| Compound | Space group | System | Method | Remark | Surface energy σ [J/m²] |
|---|---|---|---|---|---|
| Ba3RuN3 | P6_3/m, hexagonal | (0001)-oriented surface, film 10.9 angstroms in thickness | HISS | doubtful: it includes the strain energy of another functional's geometry | 0.5 |
| TaVCrC2 | R3m, rhombohedral | (11-20)-oriented surface, film 5.9 angstroms in thickness | HISS | doubtful: it includes the strain energy of another functional's geometry | 2.4 |
| Zr3Ga5 | Cmcm | (100) surface, 8.8 Å film | HSE06 hybrid DFT | doubtful: it includes the strain energy of another functional's geometry | 2.1 |
| BaGaGeH | P3m1, trigonal | (11-20)-oriented surface, film 4.3 angstroms in thickness | r2SCAN+D3(BJ) | - | 0.8 |
| ordered K0.5Li0.5CuBr2 | I222, orthorhombic | (001)-oriented surface, film 8.3 angstroms in thickness | PET-MAD-S 1.6 (machine-learned potential) | - | 0.1 |
| Nb5IrRh4 | P4/mmm, tetragonal | (101)-oriented surface, film 11.2 angstroms in thickness | PET-OMAD-S (machine-learned potential) | - | 2.6 |
| Sc2RuAl3 | P6_3/mmc, hexagonal | (10-10)-oriented surface, film 4.6 angstroms in thickness | r2SCAN+SOC | doubtful: it includes the strain energy of another functional's geometry | 1.5 |
| UCoSn | P-62m, hexagonal | (10-10)-oriented surface, film 12.0 angstroms in thickness | MACE-MPA-0 (machine-learned potential) | - | 1.4 |
| ordered Ta0.625Nb0.375 | P4/mmm, tetragonal | (110)-oriented surface, film 7.0 angstroms in thickness | DFT (PBEsol) | - | 2.5 |
| Pd3Te4 | R-3m, rhombohedral | (10-11)-oriented surface, film 3.5 angstroms in thickness | r2SCAN meta-GGA | - | 0.4 |
| MgTi4O8 | F-43m | (001) surface, 8.4 Å film | r2SCAN meta-GGA | - | 0.8 |
| GaAl3N3As | P3m1, trigonal | (11-20)-oriented surface, film 4.9 angstroms in thickness | r2SCAN+D3(BJ)-ATM | - | 1.2 |